DFT results

compound & symmetry & theory & result \\
\hline
ScYSbTe & No. 160 & r²SCAN+rVV10 & ⟨q$_{Bader}$⟩(Y) 1.60 e; ⟨q$_{Bader}$⟩(Sc) 1.58 e; ⟨q$_{Bader}$⟩(Sb) -1.78 e; ⟨q$_{Bader}$⟩(Te) -1.40 e \\
Ni$_{3}$Te$_{4}$ & No. 12 & r²SCAN & ⟨q$_{Bader}$⟩(Ni) 0.11 e; ⟨q$_{Bader}$⟩(Te) -0.08 e \\
Mn$_{5}$Si$_{3}$ & No. 65 & r²SCAN & ⟨q$_{Bader}$⟩(Mn) 0.24 e; ⟨q$_{Bader}$⟩(Si) -0.40 e \\
Pt$_{2}$Ni$_{5}$Co$_{2}$ & No. 12 & r²SCAN & ⟨q$_{Bader}$⟩(Co) 0.41 e; ⟨q$_{Bader}$⟩(Ni) 0.11 e; ⟨q$_{Bader}$⟩(Pt) -0.68 e \\